When an In atom (bonded to 5 O; 3.43 Å from the defect) at interstitial H (charge +1; as a hydroxyl; nearest metals Ga at 2.5 Å, Ga at 2.5 Å, In at 2.7 Å, In at 2.7 Å and In at 3.0 Å) in amorphous phase of InGaZnO₄ (3 K/ps quench) is calculated with HSE06 on r²SCAN geometries (remark: such values missed their lab check, which had only other elements; a learned potential made the glass), the quadrupole coupling C_Q of ¹¹⁵In is 327 MHz.